First-principles data

Al2AsP (P4/mmm)
functional: GFN1-xTB (tight binding)
average volume per atom: 16.7 Å³ per atom

LaCoSb2 (P4/nmm)
functional: DFT-PBEsol
average volume per atom: 23.5 Å³ per atom

VSn2TaSe8 (P2/m)
functional: rev-vdW-DF2
average volume per atom: 23.9 Å³ per atom

In2BiSe4 (Imma)
functional: SevenNet-0 (machine-learned potential)
average volume per atom: 30.5 Å³ per atom